Calculated properties

Within r2SCAN+rVV10, Sb₃ScSr₃ (space group P2₁/c) is found to have a V/N of 35.9 Å³/atom.